First-principles data

compound & symmetry & case & theory & result \\
\hline
AgCd2GaSe4 & Pmn21 & on the lattice of AgCd2GaS4 & GGA-PBEsol & lowest optical phonon at the zone centre (negative if imaginary) -29.36 cm⁻¹ \\
TiNbCN & P4mm & - & MACE-MPA-0 (machine-learned potential) & lowest optical phonon at the zone centre (negative if imaginary) 107.9 cm⁻¹ \\
Na$_{2}$TlSbSe$_{4}$ & I$\bar{4}$2m & on the lattice of Na2TlPSe4 & GGA-PBEsol & lowest optical phonon at the zone centre (negative if imaginary) -33.38 cm⁻¹; mean electronic relative permittivity 7.630; long-wavelength refractive index (mean over directions) 2.762 \\
Th2NAsO & P3m1 & +0.5% biaxial strain in the (0001) plane & r²SCAN & lowest optical phonon at the zone centre (negative if imaginary) 90.30 cm⁻¹; mean electronic relative permittivity 8.590; long-wavelength refractive index (mean over directions) 2.931 \\
Pd$_{4}$Ni & I4/mmm & +2% uniaxial strain along [110] & MACE-MPA-0 (machine-learned potential) & lowest optical phonon at the zone centre (negative if imaginary) 83.66 cm⁻¹ \\
AlB$_{4}$N$_{5}$ & I$\bar{4}$m2 & - & PET-MAD-S 1.6 (machine-learned potential) & lowest optical phonon at the zone centre (negative if imaginary) 263.3 cm⁻¹; mean lattice thermal conductivity at 300 K 272.7 W/(m K); lattice thermal conductivity across the c axis at 300 K 336.2 W/(m K); mean lattice thermal conductivity at 300 K with a single isotope of each element 321.8 W/(m K) \\
V2BC & Amm2 & - & HSE & lowest optical phonon at the zone centre (negative if imaginary) 272.2 cm⁻¹ \\
CaBi2 & P21/m & on the lattice of CaSb2 & DFT-LDA & lowest optical phonon at the zone centre (negative if imaginary) 40.29 cm⁻¹ \\
HfZrO$_{4}$ (HZO) & Pc & -1% biaxial strain in the (001) plane & GGA-PBEsol & lowest optical phonon at the zone centre (negative if imaginary) 131.4 cm⁻¹; mean electronic relative permittivity 5.339; long-wavelength refractive index (mean over directions) 2.311 \\
PbCl$_{4}$ (lead(IV) chloride) & C2/c & at 4.5 GPa & PBEsol+D3(BJ) & lowest optical phonon at the zone centre (negative if imaginary) 36.21 cm⁻¹ \\
ScGaAl$_{2}$N$_{4}$ & P4mm & at 4 GPa & r²SCAN & lowest optical phonon at the zone centre (negative if imaginary) 159.3 cm⁻¹; mean lattice thermal conductivity at 300 K 9.242 W/(m K); lattice thermal conductivity across the c axis at 300 K 10.02 W/(m K); lattice thermal conductivity along the c axis at 300 K 7.692 W/(m K); mean lattice thermal conductivity at 300 K with a single isotope of each element 9.258 W/(m K) \\
MgZn$_{2}$SeTe$_{2}$ & P3m1 & - & GGA-PBEsol & lowest optical phonon at the zone centre (negative if imaginary) 37.50 cm⁻¹; mean lattice thermal conductivity at 300 K 5.857 W/(m K); lattice thermal conductivity across the c axis at 300 K 6.119 W/(m K); lattice thermal conductivity along the c axis at 300 K 5.335 W/(m K); mean lattice thermal conductivity at 300 K with a single isotope of each element 6.038 W/(m K) \\